Computed values

crystal, space group, case, observed, theory, remark, result
ZrTiO4, I-4m2, "(100) surface, 5.9 Å film", -, PBEsol, -, valence band maximum below the vacuum level 6.69 eV
chromium titanium zirconium nitride (CrTiZrN3), Imm2, -, -, r2SCAN, -, density of states N(E) averaged over approximately EF ± 0.2 eV 0.311 states/eV per atom; spin polarization P close to the Fermi level -20.37 %; maximum spin magnetic moment on a single atom 2.815 μB
ordered W0.5Mo0.5O3, Pmc2_1, "2D sheet, 1 layer", -, PBE0@PBE, doubtful, electron affinity 6.89 eV
Sn2S3Se, Imm2, "(110) surface, 10.5 Å film", -, HSE06@PBE, -, electron affinity 4.93 eV
A15 SnNb3, -, "neutral antisite Sn on the Nb sublattice, 32-atom cell, Nb-rich", -, SevenNet-l3i5 (machine-learned potential), -, formation enthalpy 1.69 eV
LaSnPb2 intermetallic, P4/mmm, -, -, PBE, -, longitudinal acoustic velocity (polycrystalline average) 2.898 km s⁻¹; vt (polycrystal) 1.522 km s⁻¹; elastic Debye temperature θD 163.2 K
HfTa2Mo2WC6, Pm, -, -, LDA (VWN), doubtful: it includes the strain energy of another functional's geometry, "energy of mixing ΔE_mix (reference states: HfTa2Mo3C6 and HfTa2W3C6, both in space group Pm) -2.395 meV/atom"
Ba3Sc2S6, Fmmm, "La substituting for Ba (13-fold site), 1 in 9", -, PBEsol, -, a 6.923 Å; b-axis lattice constant 6.927 Å; c-axis lattice parameter 24.22 Å; average distance from the impurity site to the 13 nearest atoms 3.393 Å; relative change in volume per atom -1.538 %
hafnium tin oxide (HfSnO4), P-42_1m, "substitutional Er impurity at the Hf site, 1 in 4", -, PET-OMat-S (machine-learned potential), -, ΔE_sub 2.60 eV
calcium palladium phosphide (CaPd2P2), I4/mmm, -, -, r²SCAN+rVV10, -, density of states N(E) averaged over approximately EF ± 0.2 eV 0.343 states/eV per atom
ZrO2, P42/nmc, "(100) surface, 10.9 Å film", "ZrO2 (tetragonal, P42/nmc): smallest direct gap 5.87 eV (film, nanostructure, 5 nm layers in Al2O3 nanolaminate, Al2O3 absorption subtracted, optical transmission and reflection)", HSE06@PBE, -, calculated smallest valence-to-conduction band gap at the same k-point 5.522 eV
Ru2Pt2NiAl5 intermetallic, P4mm, "(1 1 0) face, 6.5 Å film", -, r2SCAN, doubtful: it includes the strain energy of another functional's geometry, surface energy per unit area 1.73 J/m²
CoNi2Cu2 intermetallic, I4/mmm, "(1 1 0) face, 3.5 Å film", -, PBEsol, -, magnetization M 0.60 μB/atom
SnGeSi4, P3m1, -, -, r2SCAN, -, heat of formation 0.10 eV per atom
RbHg2 intermetallic, Imma, "(1 0 0) face, 8.0 Å film", -, PBE, -, density of states N(E) averaged over approximately EF ± 0.2 eV 0.398 states/eV per atom
Ca2Pd2In intermetallic, C2/c, -, -, LDA, -, heat of formation -0.77 eV per atom